Simulation summary

compound & symmetry & system & theory & result \\
\hline
Sc4NS & C2/m & (010) surface, 10.0 Å film & hybrid DFT (HSE06) & average DOS within approximately ±0.2 eV of the Fermi level 0.617 states/eV per atom \\
Hf3ZnGa3 & C2/m & - & WC & calculated electronic band gap 0.00 eV \\